Computed values

amorphous InGaZnO4 of low density (4.75 g/cm³), Ga atom (bonded to 4 O at 1.81 to 1.91 Å) (the higher in coupling of 2 such), defect-free, quenched sample 2 by r2SCAN with semicore states (remark: such values missed their lab check; a learned potential made the glass) => ⁷¹Ga quadrupolar coupling constant C_Q 19.3 MHz
amorphous multicomponent oxide with In, Ga and Zn cations in a mole ratio of 1:3:2, Ga atom (bonded to 4 O; 3.14 Å from the defect) at interstitial H (charge -1; as a hydroxyl; nearest metals Zn at 2.6 Å, In at 2.6 Å, In at 2.7 Å, Ga at 3.0 Å and Ga at 3.1 Å) by LAK on r2SCAN geometries (remark: such values missed their lab check; a learned potential made the glass; metals trap two of the electrons, and in HSE06 such forms are almost never as stable as charge +1) => ⁷¹Ga quadrupolar coupling constant C_Q -11.8 MHz